Computed values

According to r2SCAN, K2Sr3Si3O10 (space group C2/c) has an electron effective mass m$_e$* at 2° from a of 0.44 m_0, an electron effective mass m$_e$* along the b direction of 0.45 m_0 and an effective mass of electrons at an angle of 2° to the normal of the ab plane of 0.47 m_0.

At the r2SCAN+rVV10 level, monoclinic Na$_2$Pb$_3$ThS$_6$ (space group C2/m, monoclinic) shows an electron effective mass m$_e$* at 5° from a of 0.31 m_0, an electron effective mass m$_e$* along the b direction of 0.36 m_0 and an effective mass of electrons at an angle of 5° to the normal of the ab plane of 1.0 m_0.

According to r2SCAN+rVV10, monoclinic C$_{10}$H$_{12}$N$_2$O$_5$ (space group P2$_1$, monoclinic) has an electron effective mass m$_e$* at 2° from a of 4.1 m_0, an electron effective mass m$_e$* along the b direction of 4.6 m_0 and an effective mass of electrons at an angle of 2° to the normal of the ab plane of 39 m_0.

According to r2SCAN, tetragonal LaAg$_2$PuO$_2$Te$_2$ (space group P4mm, tetragonal) has an electron mass m* in the basal (ab) plane of 12 m_0.